{"compound": "SnSSe", "system": "2D slab, uniaxial strain of -0.75% in the sheet plane, transverse to the shortest primitive vector", "method": "PBEsol+D3(BJ)", "remark": "doubtful", "electron affinity (EA) [eV]": 5.54}
{"compound": "trigonal InGaSb2", "space_group": "P3m1", "method": "PET-MAD-S 1.6 (machine-learned potential)", "lowest ω_opt(Γ) (< 0 if imaginary) [cm^-1]": 40.40}